r²SCAN run on Cd1 S1 [P6₃mc, #186], shear displacement by [0001] across the (10-10) plane, glide plane in the 2.40 Å interlayer gap finished: slip vector length = 6.765 Å
r²SCAN run on Al1 Sb1 [F-43m, #216], glide on (111) with slip vector 1/6[11-2], glide set, hole-doped to 10×10²⁰ h⁺/cm³ finished: slip vector length = 2.522 Å
r²SCAN run on C1 Mo1 [P-6m2, #187], glide on (0001) with slip vector 1/3[11-20] finished: slip vector length = 2.912 Å
r²SCAN run on As1 In1 [F-43m, #216], glide on (111) with slip vector 1/6[11-2], glide-set plane, stretched 3% along the slip-plane normal, with the work term of that constant normal stress included in the energy finished: slip vector length = 2.494 Å
r²SCAN run on Cu3 Pt1 [Pm-3m, #221], glide on (111) with slip vector 1/6[11-2], glide plane in the 2.13 Å interlayer gap finished: slip vector length = 1.504 Å
r²SCAN run on ZnS [F-43m], slip by 1/2[1-10] on (111), in the shuffle set, under 2% tensile biaxial strain in the plane finished: slip vector length = 3.888 Å
r²SCAN run on GaAs [F-43m], slip by 1/6[11-2] on (111), in the glide set, with 2×10²⁰ free holes per cm³ finished: slip vector length = 2.314 Å
r²SCAN run on Hf [P63/mmc], slip by 1/3[-12-10] on (10-10) finished: slip vector length = 3.198 Å
r²SCAN run on Pb1 Se1 [Fm-3m, #225], glide on (111) with slip vector 1/2[1-10] finished: slip vector length = 4.369 Å
r²SCAN run on C1 Ta1 [Fm-3m, #225], glide on (001) with slip vector 1/2[110] finished: slip vector length = 3.155 Å
r²SCAN run on Si2 V1 [P6₂22, #180], glide on (0001) with slip vector 1/3[11-20], glide plane in the 2.11 Å interlayer gap finished: slip vector length = 4.529 Å
r²SCAN run on Cu3Pd [Pm-3m], slip by 1/2[110] on (001), between atomic planes 1.84 Å apart finished: slip vector length = 2.597 Å